Simulation summary

SCAN run on Mo3Ta [P2/m] (remark: doubtful: it includes the strain energy of another functional's geometry) finished: E_form = -0.10 eV/atom
DFT-HSE06 run on PSTi [Immm] finished: E_form = -1.19 eV/atom
DFT-PBEsol run on Li2InAlSeS3 [Cm] finished: E_form = -1.07 eV/atom
DFT-HSE06 run on Cl3CsRb2 [P-3m1] finished: E_form = -2.06 eV/atom
DFT-HSE06 run on MoSi2-type PdTi2 [I4/mmm] finished: E_form = -0.52 eV/atom
PET-OMat-S (machine-learned potential) run on ordered Zr0.5Ti0.5As [P-3m1] finished: E_form = -0.86 eV/atom
DFT-r2SCAN run on CdPRb [P63/mmc] finished: E_form = -0.45 eV/atom
DFT-r2SCAN run on BaSF [C2/m] finished: E_form = -2.96 eV/atom